Simulation summary

Calculations on Ti$_{2}$ZnGa$_{3}$ (space group Cmmm) (-0.5% uniaxial strain along [100]) with DFT (LDA) yield a DOS near E$_{F}$ (about ±0.2 eV) of 0.457 states/eV per atom.
With DFT (r2SCAN), we obtain for U$_{2}$W (space group I4/mmm) a DOS near E$_{F}$ (about ±0.2 eV) of 2.110 states/eV per atom and an average Fermi velocity of 2.351 10⁵ m/s.
With AM05, we obtain for TiNb$_{2}$Mo$_{3}$ (space group Cmmm) a DOS near E$_{F}$ (about ±0.2 eV) of 1.070 states/eV per atom.
With DFT (r2SCAN), we obtain for Mo$_{4}$CrAlN$_{2}$ (space group P$\bar{6}$m2) a DOS near E$_{F}$ (about ±0.2 eV) of 0.877 states/eV per atom.
Calculations on Hf$_{2}$RhCu$_{3}$Al$_{2}$ (space group P3m1) with DFT (r2SCAN) yield a DOS near E$_{F}$ (about ±0.2 eV) of 0.459 states/eV per atom.
Calculations on In2B3N3P2 (space group I-4m2) with DFT (LDA) yield a DOS near E$_{F}$ (about ±0.2 eV) of 0.297 states/eV per atom.
With DFT (r2SCAN), we obtain for TiAu$_{6}$Sn (space group C2/m) (+2.25% biaxial strain in the (001) plane) a DOS near E$_{F}$ (about ±0.2 eV) of 0.473 states/eV per atom, a strain energy per atom of 4.677 meV per atom and a half-trace of the in-plane stress tensor (compression negative) of 1.911 GPa.
Calculations on CsTlRuF6 (space group F-43m) with AM05 yield a DOS near E$_{F}$ (about ±0.2 eV) of 0.907 states/eV per atom, a degree of spin polarisation around E$_{F}$ of -100 % and a largest atomic spin magnetic moment of 1.523 μB.
Calculations on Hf$_{2}$Mn (space group C2/m) (on the lattice of Hf2Mo) with hybrid DFT (HSE06) yield a DOS near E$_{F}$ (about ±0.2 eV) of 0.611 states/eV per atom, a degree of spin polarisation around E$_{F}$ of 23.51 % and a largest atomic spin magnetic moment of 4.199 μB.
Calculations on HfZrN$_{2}$ (space group P$\bar{6}$m2) (started as P3m1) with DFT (r2SCAN) yield a DOS near E$_{F}$ (about ±0.2 eV) of 0.257 states/eV per atom and a relative energy vs. the P$\bar{6}$m2 polymorph of 0.00 meV per atom.
Calculations on Co$_{5}$Ga$_{3}$ (space group Cmmm) with optB88-vdW yield a DOS near E$_{F}$ (about ±0.2 eV) of 1.114 states/eV per atom, a degree of spin polarisation around E$_{F}$ of -38.83 % and a largest atomic spin magnetic moment of 1.603 μB.
With hybrid DFT (HSE06), we obtain for Ga5NAs3Sb (space group Cm) (on the lattice of In5NAs3Sb) (remark: doubtful: a control may not isolate what it is meant to, or may not be quite as described) a DOS near E$_{F}$ (about ±0.2 eV) of 0.105 states/eV per atom.
Calculations on Ta$_{4}$NbMo$_{5}$ (space group P4/mmm) (+1.5% shear strain between [100] and [001]) with MVS yield a DOS near E$_{F}$ (about ±0.2 eV) of 0.685 states/eV per atom.
With DFT (PBEsol), we obtain for TiWCSi (space group R3m) (+1.2% biaxial strain in the (0001) plane) a DOS near E$_{F}$ (about ±0.2 eV) of 0.715 states/eV per atom, an average Fermi velocity of 3.875 10⁵ m/s, a strain energy per atom of 2.382 meV per atom and a half-trace of the in-plane stress tensor (compression negative) of 2.610 GPa.
With DFT (r2SCAN), we obtain for Sc$_{5}$SeS$_{4}$ (space group Immm) (-1.5% uniaxial strain along [100], other dimensions held) a DOS near E$_{F}$ (about ±0.2 eV) of 0.534 states/eV per atom, a strain energy per atom of 2.217 meV per atom and a longitudinal stress in uniaxial tension (+) or compression (−) of -2.665 GPa.
With DFT (PBEsol), we obtain for V$_{3}$Ru$_{2}$ (space group P4/mmm) (-2% biaxial strain in the (110) plane) a DOS near E$_{F}$ (about ±0.2 eV) of 1.053 states/eV per atom and a half-trace of the in-plane stress tensor (compression negative) of -9.087 GPa.
With WC, we obtain for Ni$_{2}$GeSi (space group P4/nmm) (+3% biaxial strain in the (001) plane) a DOS near E$_{F}$ (about ±0.2 eV) of 0.322 states/eV per atom.
With DFT (PBEsol), we obtain for VMo2 (space group I4/mmm) a DOS near E$_{F}$ (about ±0.2 eV) of 0.518 states/eV per atom and an average Fermi velocity of 6.782 10⁵ m/s.
Calculations on NbAu$_{2}$ (space group P6/mmm) (-1.5% biaxial strain in the (11-20) plane) with DFT (PBEsol) yield a DOS near E$_{F}$ (about ±0.2 eV) of 0.315 states/eV per atom, a strain energy per atom of 9.592 meV per atom and a half-trace of the in-plane stress tensor (compression negative) of -6.312 GPa.
Calculations on YbIrIn$_{5}$ (space group P4/mmm) with r2SCAN-L yield a DOS near E$_{F}$ (about ±0.2 eV) of 0.375 states/eV per atom.
With TM, we obtain for Ti$_{3}$HfC$_{4}$ (space group Cmmm) a DOS near E$_{F}$ (about ±0.2 eV) of 0.146 states/eV per atom.
Calculations on Co$_{6}$PtPd (space group P4/mmm) (+3.6% uniaxial strain along [110], other dimensions held) with r2SCAN-L yield a DOS near E$_{F}$ (about ±0.2 eV) of 1.007 states/eV per atom, a degree of spin polarisation around E$_{F}$ of -72.36 % and a largest atomic spin magnetic moment of 1.885 μB.
With DFT (PBEsol), we obtain for VCu (space group Pm-3m) a DOS near E$_{F}$ (about ±0.2 eV) of 1.060 states/eV per atom and an average Fermi velocity of 2.136 10⁵ m/s.
With OFR2, we obtain for Nb$_{2}$BiN$_{6}$ (space group C2/m) a DOS near E$_{F}$ (about ±0.2 eV) of 0.910 states/eV per atom.
Calculations on LaAg$_{2}$Si$_{2}$ (space group I4/mmm) with LAK yield a DOS near E$_{F}$ (about ±0.2 eV) of 0.239 states/eV per atom.
Calculations on Pd$_{2}$Ni (space group P$\bar{3}$m1) with DFT (PBEsol) yield a DOS near E$_{F}$ (about ±0.2 eV) of 1.599 states/eV per atom, an average Fermi velocity of 2.791 10⁵ m/s, a degree of spin polarisation around E$_{F}$ of -70.43 %, a VRH shear modulus G of 77.45 GPa, a Young's modulus (Voigt–Reuss–Hill average) of 206.3 GPa and an elastic tensor component C$_{11}$ of 318.8 GPa.
With rSCAN, we obtain for Ni$_{2}$Cu$_{2}$InSn (space group P$\bar{6}$m2) a DOS near E$_{F}$ (about ±0.2 eV) of 0.329 states/eV per atom.
Calculations on Sr$_{3}$Li$_{4}$Si$_{2}$ (space group C2/m) with SG4 yield a DOS near E$_{F}$ (about ±0.2 eV) of 0.406 states/eV per atom.
With rVV10, we obtain for Zr2Si (space group I4/mcm) (+2.4% uniaxial strain along [110], other dimensions held) a DOS near E$_{F}$ (about ±0.2 eV) of 0.517 states/eV per atom.
Calculations on LaPdPb2 (space group Cmcm) (on the lattice of LaPdSn2) with DFT (r2SCAN) yield a DOS near E$_{F}$ (about ±0.2 eV) of 0.421 states/eV per atom.
Calculations on Sc$_{2}$NbB$_{6}$ (space group P6/mmm) with DFT (LDA) yield a DOS near E$_{F}$ (about ±0.2 eV) of 0.189 states/eV per atom.
Calculations on CdNbPt$_{2}$ (space group P4/mmm) (on the lattice of MgNbPt2) with SCAN+rVV10 yield a DOS near E$_{F}$ (about ±0.2 eV) of 0.377 states/eV per atom.